Formula, Symmetry, System, Method, Elastic Debye temperature θ_D [K]
NbAs2, C2/m, started as C2, MACE-MPA-0 (machine-learned potential), 402.7
Cl2 Mg2 Te1, "P3̄m1, #164", -, r2SCAN+D3(BJ), 267.4